compound & system & theory & remark & ⁶⁹Ga isotropic hyperfine coupling [MHz] & b(⁶⁹Ga) (axial hf term, A∥ = a + 2b) [MHz] \\
\hline
wurtzite gallium mononitride & complex formed by a manganese dopant on a gallium site and the gallium vacancy, charge 0, spin 5/2, about Cs symmetry, nucleus: Ga with 4 N at 1.93 to 1.95 Å, 3.16 Å from the atom with the most spin, mean of 2 alike & DD-PBE0 on HSE06 geometries & may be spin-contaminated; the isotropic part lacks core polarization & 27.7 & 1.45 \\